{"formula": "Cd2ZnSe3", "sg": "I-4m2", "case": "+2% biaxial strain in the (001) plane", "xc": "PET-OMat-S (machine-learned potential)", "E_strain [meV/atom]": 3.297, "mean in-plane stress σ_∥ (positive = tensile) [GPa]": 0.937}
{"formula": "Sr2Cu3O5", "sg": "Immm", "case": "-3% biaxial strain in the (100) plane, other dimensions held", "xc": "PET-OMAD-S (machine-learned potential)", "E_strain [meV/atom]": 28.05, "mean in-plane stress σ_∥ (positive = tensile) [GPa]": -13.38}
{"formula": "Ag5In3Sb4", "sg": "Pmm2", "case": "+1.6% biaxial strain in the (001) plane", "xc": "MACE-MPA-0 (machine-learned potential)", "E_strain [meV/atom]": 1.456, "mean in-plane stress σ_∥ (positive = tensile) [GPa]": 0.548}
{"formula": "LiMg2", "sg": "P63/mmc", "case": "+2% uniaxial strain along [0001], other dimensions held", "xc": "PET-OMat-S (machine-learned potential)", "E_strain [meV/atom]": 1.514, "uniaxial tensile stress (negative in compression) [GPa]": 1.089}
{"formula": "tantalum pentoxide", "sg": "Pbam", "case": "+2.4% biaxial strain in the (010) plane, other dimensions held", "xc": "MACE-MPA-0 (machine-learned potential)", "remark": "doubtful: it relaxed to a cell whose proportions differ from the given one's by over 8%", "E_strain [meV/atom]": 5.245, "mean in-plane stress σ_∥ (positive = tensile) [GPa]": 1.863}
{"formula": "ordered Ga0.5Al0.5P", "sg": "P-4m2", "case": "+1.5% uniaxial strain along [001], other dimensions held", "xc": "GFN1-xTB (tight binding)", "E_strain [meV/atom]": 1.574, "uniaxial tensile stress (negative in compression) [GPa]": 1.526}
{"formula": "ordered Nb0.5Ta0.5N", "sg": "P-6m2", "case": "-1.5% biaxial strain in the (0001) plane", "xc": "PBE", "E_strain [meV/atom]": 11.44, "mean in-plane stress σ_∥ (positive = tensile) [GPa]": -11.68}
{"formula": "YReRu2Si2", "sg": "Cmmm", "case": "+1% uniaxial strain along [100]", "xc": "PBE", "E_strain [meV/atom]": 1.158, "uniaxial tensile stress (negative in compression) [GPa]": 2.457}
{"formula": "Y2PCl3", "sg": "P4/mmm", "case": "-1.5% biaxial strain in the (100) plane", "xc": "MACE-MPA-0 (machine-learned potential)", "E_strain [meV/atom]": 5.962, "mean in-plane stress σ_∥ (positive = tensile) [GPa]": -2.425}
{"formula": "Hf2TiVO8", "sg": "C2/m", "case": "-0.8% biaxial strain in the (001) plane", "xc": "PET-OMat-S (machine-learned potential)", "E_strain [meV/atom]": 1.380, "mean in-plane stress σ_∥ (positive = tensile) [GPa]": -2.401}
{"formula": "Fe2AsCl", "case": "freestanding sheet, -0.8% uniaxial strain along a shortest lattice vector", "xc": "PET-OMat-S (machine-learned potential)", "E_strain [meV/atom]": -0.040, "uniaxial stress (tension positive) [N/m]": 0.029}
{"formula": "Al3InP4", "sg": "P-43m", "case": "+0.5% uniaxial strain along [001]", "xc": "PET-OMAD-S (machine-learned potential)", "E_strain [meV/atom]": 0.126, "uniaxial tensile stress (negative in compression) [GPa]": 0.358}
{"formula": "NiAu", "sg": "R-3m", "case": "-1% biaxial strain in the (0001) plane", "xc": "MACE-MPA-0 (machine-learned potential)", "E_strain [meV/atom]": 2.353, "mean in-plane stress σ_∥ (positive = tensile) [GPa]": -2.639}
{"formula": "Cs2Pb2Cl3Br3", "sg": "P-4m2", "case": "-1% biaxial strain in the (001) plane", "xc": "PET-MAD-S 1.6 (machine-learned potential)", "E_strain [meV/atom]": 1.453, "mean in-plane stress σ_∥ (positive = tensile) [GPa]": -0.581}
{"formula": "Ga4P2SbAs", "sg": "Cm", "case": "+2.4% biaxial strain in the (001) plane, other dimensions held", "xc": "PET-OMAD-S (machine-learned potential)", "E_strain [meV/atom]": 11.72, "mean in-plane stress σ_∥ (positive = tensile) [GPa]": 3.295}
{"formula": "WCr2Si6", "sg": "C222", "case": "+2% biaxial strain in the (001) plane", "xc": "PBEsol", "E_strain [meV/atom]": 12.67, "mean in-plane stress σ_∥ (positive = tensile) [GPa]": 8.028}
{"formula": "ordered Sn0.25Ge0.625Si0.125", "sg": "Pm", "case": "+1.5% uniaxial strain along [100]", "xc": "GFN1-xTB (tight binding)", "E_strain [meV/atom]": 1.089, "uniaxial tensile stress (negative in compression) [GPa]": 0.967}
{"formula": "potassium zirconate", "sg": "Pnma", "case": "+4.5% shear strain between [001] and [010]", "xc": "PET-OMAD-S (machine-learned potential)", "E_strain [meV/atom]": 2.197, "shear stress [GPa]": 0.882}
{"formula": "carbon", "case": "freestanding sheet, -2.4% biaxial strain in its plane", "xc": "LCBOP (force field)", "E_strain [meV/atom]": 42.01, "average in-plane stress (tensile positive) [N/m]": -11.52}
{"formula": "LaHg2", "sg": "P6/mmm", "case": "-2% biaxial strain in the (0001) plane", "xc": "r2SCAN", "remark": "doubtful", "E_strain [meV/atom]": 8.827}
{"formula": "Mn6AuGaC2", "sg": "P4/mmm", "case": "+1% biaxial strain in the (100) plane", "xc": "r2SCAN", "remark": "doubtful: it includes the strain energy of another functional's geometry", "E_strain [meV/atom]": -3.882}
{"formula": "WMoSe3Te", "sg": "P3m1", "case": "-0.75% uniaxial strain along [1-100]", "xc": "LDA", "E_strain [meV/atom]": 0.736, "uniaxial tensile stress (negative in compression) [GPa]": -1.383}
{"formula": "Ta3WC2N2", "sg": "Cm", "case": "+2.4% biaxial strain in the (100) plane", "xc": "PET-OMAD-S (machine-learned potential)", "E_strain [meV/atom]": 24.12, "mean in-plane stress σ_∥ (positive = tensile) [GPa]": 14.31}
{"formula": "GeSi3C3Sn", "sg": "P3m1", "case": "+1% uniaxial strain along [1-100], other dimensions held", "xc": "MACE-MPA-0 (machine-learned potential)", "remark": "doubtful: it relaxed to a cell whose proportions differ from the given one's by over 8%", "E_strain [meV/atom]": 0.789, "uniaxial tensile stress (negative in compression) [GPa]": 1.769}
{"formula": "BaCu2O2", "sg": "I41/amd", "case": "-1.5% biaxial strain in the (100) plane", "xc": "CHGNet 0.3.0 (machine-learned potential)", "E_strain [meV/atom]": 3.178, "mean in-plane stress σ_∥ (positive = tensile) [GPa]": -2.020}
{"formula": "TaW3C2", "sg": "P63/mmc", "case": "-1.5% biaxial strain in the (10-10) plane", "xc": "PET-OMat-S (machine-learned potential)", "E_strain [meV/atom]": 6.983, "mean in-plane stress σ_∥ (positive = tensile) [GPa]": -6.024}
{"formula": "ordered Sn0.2Si0.8C", "sg": "P3m1", "case": "+2% uniaxial strain along [0001]", "xc": "PBE", "E_strain [meV/atom]": 6.397, "uniaxial tensile stress (negative in compression) [GPa]": 8.776}
{"formula": "GST", "sg": "Cm", "case": "+2.4% uniaxial strain along [001], other dimensions held", "xc": "PBEsol", "E_strain [meV/atom]": 3.997, "uniaxial tensile stress (negative in compression) [GPa]": 1.685}
{"formula": "KLaTi2O6", "sg": "Amm2", "case": "-0.5% biaxial strain in the (001) plane", "xc": "PBEsol", "E_strain [meV/atom]": 0.730, "mean in-plane stress σ_∥ (positive = tensile) [GPa]": -1.976}
{"formula": "RbKRhF6", "sg": "F-43m", "case": "+1.5% uniaxial strain along [001], other dimensions held", "xc": "SevenNet-l3i5 (machine-learned potential)", "E_strain [meV/atom]": 0.292, "uniaxial tensile stress (negative in compression) [GPa]": 0.343}
{"formula": "thallium tetrafluoroaluminate", "sg": "P4/mmm", "case": "+3% uniaxial strain along [001], other dimensions held", "xc": "PET-OMAD-S (machine-learned potential)", "E_strain [meV/atom]": 2.981, "uniaxial tensile stress (negative in compression) [GPa]": 2.223}
{"formula": "Ga8P3NAs4", "sg": "R3m", "case": "+0.75% biaxial strain in the (0001) plane", "xc": "PBEsol", "E_strain [meV/atom]": 1.247, "mean in-plane stress σ_∥ (positive = tensile) [GPa]": 1.313}